Calculated properties

Task: estimate the ωB97M(2)//PBE0-D3(BJ) result for the gas-phase reaction SiMe3(NMe2) + H2O → SiMe2(NMe2)(OH) + CH4.
Answer: 298 K reaction enthalpy -113.3 kJ mol⁻¹

Task: estimate the PBE0-D3(BJ) result for the gas-phase reaction Al(CH3CH(CH2)CH3)2Br → Al(CH3CH(CH2)CH3)(CH3)Br + CH3CHCH2 (remark: not checked against measurements).
Answer: ΔHr(T = 298 K) 90.4 kJ mol⁻¹ and entropy change on reaction at a temperature of 298 K and a pressure of 1 bar 200 J/(mol K)

Task: estimate the optB88-vdW//PBE0-D3(BJ) result for the gas-phase reaction Al(N(CH3)2)2(iPr-amd) → Al(CH3CH(CH3)NC(CH3)NCHCH3)(N(CH3)2)2 + CH3 (iPr-amd: N,N'-diisopropylacetamidinate) (remark: not checked against measurements).
Answer: ΔHr(T = 298 K) 296.4 kJ mol⁻¹

Q: What does PBE0-D3(BJ) give for the gas-phase reaction Mo(NtBu)2(StBu)2 → Mo(NtBu)2(SH)(StBu) + Me2C=CH2 (remark: not checked against measurements)?
A: The 298 K reaction enthalpy is 89.3 kJ mol⁻¹ and the reaction entropy at a temperature of 298 K and a pressure of 1 bar is 203 J/(mol K).

Task: estimate the optB88-vdW//PBE0-D3(BJ) result for the gas-phase reaction OCHCHCO → OCCHCO + H (remark: not checked against measurements).
Answer: ΔHr(T = 298 K) 352.4 kJ mol⁻¹

Q: What does optB88-vdW//PBE0-D3(BJ) give for the gas-phase reaction Ir(acac)(cod) → Ir(cyclo[CH2CH2CHCHCH2CHCHCH])(acac) + H (acac: acetylacetonate, cod: 1,5-cyclooctadiene) (remark: not checked against measurements)?
A: The ΔHr(T = 298 K) is 365.4 kJ mol⁻¹.

Task: estimate the PBE0-D3(BJ) result for the gas-phase reaction CH2CHCHCCCH2 → CH2CCHCCCH2 + H (remark: not checked against measurements).
Answer: ΔHr(T = 298 K) 366.9 kJ mol⁻¹ and entropy change on reaction at a temperature of 298 K and a pressure of 1 bar 125 J/(mol K)

Task: estimate the RPBE//PBE0-D3(BJ) result for the gas-phase reaction HfI4 → HfI3 + I (remark: not checked against measurements).
Answer: ΔHr(T = 298 K) 320.0 kJ mol⁻¹

Task: estimate the PBE0-D3(BJ)//ωB97X-D3(BJ) result for the silyl-transfer reaction Co(CH2CHCH2)(CO)3 + SiH2Cl2 → Co(SiHCl2)(CO)3 + CH3CHCH2 in the gas phase (remark: not checked against measurements).
Answer: ΔHr(T = 298 K) 11.4 kJ mol⁻¹

Q: What does r2SCAN-D4//ωB97X-D3(BJ) give for the gas-phase ligand exchange Si(CH3)3(N(CH3)2) + SiH3N(CH3)2 → Si(CH3)2(N(CH3)2)2 + SiH3CH3 (remark: not checked against measurements)?
A: The ΔHr(T = 298 K) is -19.9 kJ mol⁻¹.

Task: estimate the PW6B95-D3(BJ)//ωB97X-D3(BJ) result for the protolytic ligand substitution of RhCl(CO)2(g) with CH3CH(CH3)OH(g) that produces Rh(CH3CH(CH3)O)(CO)2(g) and releases HCl(g) (remark: the same calculation in ωB97M-V missed its lab check on transition metals' reaction enthalpies).
Answer: ΔHr(T = 298 K) 48.7 kJ mol⁻¹

Q: What does PW6B95-D3(BJ)//ωB97X-D3(BJ) (ωB97X-V for some structures) give for the gas-phase reaction MoOCl4 + SiH(OSiH3)3 → MoH(OSi(OSiH3)3)Cl4 (second reactant: a molecular model of a hydride; surface modeled: silica) (remark: not checked against measurements; a species has a lower, rearranged form)?
A: The ΔHr(T = 298 K) is -47.9 kJ mol⁻¹.

Task: estimate the CCSD(T)//ωB97X-D3(BJ) result for the gas-phase protolysis Pt(CH2CHCH2)2 + HCl → Pt(CH2CHCH2)Cl + CH3CHCH2 (remark: the same calculation in ωB97M-V missed its lab check on transition metals' reaction enthalpies).
Answer: ΔHr(T = 298 K) -16.4 kJ mol⁻¹

Task: estimate the CCSD(T)//ωB97X-D3(BJ) result for the gas-phase abstraction SiH(CH3)3 + OH → SiH(CH2)(CH3)2 + H2O.
Answer: ΔHr(T = 298 K) -72.3 kJ mol⁻¹

Task: estimate the rev-vdW-DF2//PBE0-D3(BJ) result for the gas-phase reaction Mo(CH2CHCH2)Cp(CO)2 → Mo(CH2CHCH2)Cp(CO) + CO (remark: the same calculation in ωB97M-V missed its lab check; a ground state's spin is unsure).
Answer: ΔHr(T = 298 K) 224.8 kJ mol⁻¹

Q: What does CCSD(T)//ωB97X-D3(BJ) give for the gas-phase ligand-exchange reaction MoOCl3 + Al(CH3)3 → MoO(CH3)Cl2 + Al(CH3)2Cl (remark: not checked against measurements)?
A: The ΔHr(T = 298 K) is -83.6 kJ mol⁻¹.

Task: estimate the r2SCAN-D4//PBE0-D3(BJ) result for the gas-phase reaction WCl4 + SiH4 → WHCl3 + SiH3Cl (remark: not checked against measurements).
Answer: 298 K reaction enthalpy 28.8 kJ mol⁻¹

Task: estimate the ωB97M-V//ωB97X-D3(BJ) result for the gas-phase reaction MoO2Br2 + cyclo[NHSiH2NHSiH2] → MoO2(cyclo[NSiH2NHSiH2])Br + HBr (second reactant: a molecular model of a silazane ring of two Si; surface modeled: silicon nitride) (remark: not checked against measurements; a structure keeps a stray imaginary mode).
Answer: ΔHr(T = 298 K) 14.9 kJ mol⁻¹, Gibbs free energy of reaction at 100 °C and 1 bar 22.6 kJ mol⁻¹, Gibbs free energy of reaction at 200 °C and 1 bar 25.4 kJ mol⁻¹, Gibbs free energy of reaction at 300 °C and 1 bar 28.1 kJ mol⁻¹ and Gibbs free energy of reaction at 400 °C and 1 bar 30.9 kJ mol⁻¹

Task: estimate the r2SCAN-D4//ωB97X-D3(BJ) result for the gas-phase silylation TiCpCl3 + Si2H6 → Ti(SiH3)CpCl2 + SiH3Cl (remark: not checked against measurements).
Answer: ΔHr(T = 298 K) 63.3 kJ mol⁻¹

Q: What does PBE0-D3(BJ)//ωB97X-D3(BJ) give for the gas-phase reaction HN(CH3)2 + Si(OH)3(Si(OH)3) → SiH(OH)3 + Si(OH)3(N(CH3)2) (second reactant: a molecular model of an oxygen vacancy, which is an Si-Si bond; surface modeled: silica) (remark: not checked against measurements)?
A: The ΔHr(T = 298 K) is -80.7 kJ mol⁻¹.

Q: What does ωB97M-V//PBE0-D3(BJ) give for the gas-phase reaction Al(CH3O)(CH3)2 → Al(CH3)2 + CH3O (remark: not checked against measurements)?
A: The ΔHr(T = 298 K) is 489.6 kJ mol⁻¹.

Q: What does PW6B95-D3(BJ)//ωB97X-D3(BJ) give for the gas-phase abstraction Ni(tmeda)Cl2 + H → Ni(CH3N(CH2)CH2CH2N(CH3)CH3)Cl2 + H2 (tmeda: tetramethylethylenediamine) (remark: the same calculation in ωB97M-V missed its lab check on transition metals' reaction enthalpies; spin-contaminated)?
A: The ΔHr(T = 298 K) is -96.0 kJ mol⁻¹.

Task: estimate the r2SCAN-D4//ωB97X-D3(BJ) result for the gas-phase insertion pathway from MoO2Br2 + SiF2 to MoO2(SiBrF2)Br (remark: the same calculation in ωB97M-V missed its lab check on transition metals' reaction enthalpies; a species has a lower, rearranged form).
Answer: ΔHr(T = 298 K) -105.9 kJ mol⁻¹

Q: What does ωB97M-V//ωB97X-D3(BJ) give for the reaction of TaF5 with HCl to form TaClF4 and HF in the gas phase (remark: this method missed its lab check on transition metals' reaction enthalpies)?
A: The ΔHr(T = 298 K) is 33.7 kJ mol⁻¹, the Gibbs free energy of reaction at 100 °C and 1 bar is 31.6 kJ mol⁻¹, the Gibbs free energy of reaction at 200 °C and 1 bar is 31.1 kJ mol⁻¹, the Gibbs free energy of reaction at 300 °C and 1 bar is 30.6 kJ mol⁻¹ and the Gibbs free energy of reaction at 400 °C and 1 bar is 30.0 kJ mol⁻¹.